ωB97M-V//PBE0-D3(BJ) run on gas-phase reaction Ti(OiPr)4 + H2S → Ti(OiPr)3(SH) + iPrOH (remark: not checked against measurements; the saddle lies below the separated products; the barrier from the reactants' complex may be much higher) finished: enthalpy of activation, ΔH‡, at T = 298 K for a single step, with separated reactants as the zero of enthalpy = 31.6 kJ mol⁻¹, Δ‡G (one step, 298 K, 1 bar, from separated reactants) = 81 kJ mol⁻¹, Δ‡G (one step, 500 K, 1 bar, from separated reactants) = 115 kJ mol⁻¹, Δ‡G (one step, 700 K, 1 bar, from separated reactants) = 148 kJ mol⁻¹
rev-vdW-DF2 run on adsorbed BOC(CH3)(CHC(CH3)(O)) on Rh(211) finished: net QTAIM charge on the adsorbate = -0.31 e, adsorption-induced work function change at a coverage of one adsorbate per 1.07 nm² = -0.42 eV, top harmonic vibrational frequency of the adsorbed species = 3022 1/cm
LC-ωPBE-D3(BJ)/SMD//B3LYP-D4 run on the aqueous cleavage of the Si-H bond of SiH-H on an edge of a ten-atom cage cut from silicon and capped with H, as on a (100) face (a cluster model of silicon) by OH⁻, 3 further explicit waters, etchant at 1 mol/L, associative path (remark: this method missed its lab check; the change with temperature is unreliable) finished: decadic logarithm of the Eyring–Polanyi rate per bond in s⁻¹ at 80 °C with etchant at 1 mol dm⁻³ = 0.3
DFT (r2SCAN) run on YSi2 (P6/mmm), r2SCAN structure (remark: the lattice has imaginary phonons at 295 K in one or more functionals) finished: Sharvin conductance per unit area through the (0001) plane = 0.678 ×10¹⁵ S/m², Sharvin conductance per unit area through the (10-10) plane = 1.03 ×10¹⁵ S/m², Sharvin conductance per unit area through the (11-20) plane = 1.05 ×10¹⁵ S/m², Sharvin conductance per unit area through the (10-11) plane = 0.907 ×10¹⁵ S/m²
DFT (PBEsol) run on B2 AlSc (remark: not checked against measurements) finished: (ħω_p)² = 12.2 eV²
DFT (r2SCAN) run on Al2Y (Fd-3m), Y vacancy (remark: not checked against measurements) finished: ΔVm = 4.2 Å^3, ν0 (Vineyard) = 1.8 THz, imaginary mode frequency at the transition state (absolute value) = 1.7 THz
DFT (r2SCAN) run on F on O's site in amorphous In-Ga-Zn oxide (In:Ga:Zn = 4:2:3), at an O site originally bonded to Ga at 1.80 Å, Zn at 1.89 Å, In at 2.14 Å, Fermi level at the conduction band minimum, against ½F2 and ½O2 (remark: a learned potential made the glass; not checked against measurements; one site in one model; the ion has left its site, so it's more like an interstitial near a neutral vacancy) finished: energy of formation for charge state -1 = 0.75 eV
transition-state theory on HSE06-D3(BJ)//r²SCAN+rVV10 run on amorphous HfO2 surface bearing 6.7 OH groups per nm², reaction O-H* + HfCp(OMe)3 → O-Hf(OMe)3* + CpH (HfCp(OMe)3 = (cyclopentadienyl)trimethoxohafnium) at a full inhibitor layer of bis(dimethylamino)dimethylsilane (bound by SiMe2(NMe2)2 + H* → SiC4H12N* + C2H7N; 1.7 per nm²), less one molecule per cell,, 1.19 nm² supercell, gas pressure 10 Pa (remark: not checked against measurements; a higher saddle may lie on the way; one patch of a glass that a learned potential made; with estimated vibrations) finished: log10(net TOF / s⁻¹) at 150 °C, without competing reactions = -2.2, log10(net TOF / s⁻¹) at 250 °C, without competing reactions = -0.4, log10(net TOF / s⁻¹) at 350 °C, without competing reactions = -1.5
transition-state theory on HSE06-D3(BJ)//r²SCAN+rVV10 run on amorphous SiO2 surface bearing 4.1 OH groups per nm², tricarbonyl(1,3-cyclohexadiene)ruthenium adsorbed on a full inhibitor layer of (dimethylamino)trimethylsilane (bound by SiMe3(NMe2) + H* → SiC3H9* + C2H7N; 2.8 per nm²), less one molecule per cell,, 1.45 nm² periodic slab model (remark: not checked against measurements; one patch of a glass that a learned potential made; the slab has a lower form; with estimated vibrations) finished: kB T² d ln k_des/dT for molecular desorption at 250 °C = 0.62 eV, log10[k_des,mol (s⁻¹)] at 150 °C = 10.7, log10[k_des,mol (s⁻¹)] at 250 °C = 12.1, log10[k_des,mol (s⁻¹)] at 350 °C = 13.0
rev-vdW-DF2 run on TiI4(a) → TiI3(a) + I(a) on Si-terminated C54-TiSi2(111) with 8.8 atoms/nm² of predeposited Si, periodic surface cell of 1.36 square nanometres finished: r(Ti···I) of the scissile bond in the transition structure = 3.54 angstrom, abs(ν_imag) at the TS, rigid slab = 39 1/cm, net QTAIM charge on the adsorbate in the transition state = -0.17 e, zero-point energy contribution to the forward activation barrier = -0.01 eV
r²SCAN with semicore states run on amorphous phase of In-Ga-Zn-O with 5:1:6 cation stoichiometry, O atom (bonded to 2 In and 1 Zn at 1.89 to 2.03 Å), sample 3, generated by quenching, no defect introduced (remark: such values missed their lab check; a learned potential made the glass) finished: ¹⁷O quadrupole coupling C_Q (eQV_zz/h) = 5.44 MHz
RPBE//rev-vdW-DF2 run on the reaction SiH3N(CH3)2* → N(CH3)2* + SiH3* on Si-terminated IrSi(011) (axes b < a < c) precovered with 3.8 PF3 per nm², 1.57 nm² cell (remark: only an estimate, as no saddle converged; the clean surface's value is doubtful; it binds differently on the clean surface) finished: ΔEa,app (covered − clean), with gas-phase reference states = 2.19 eV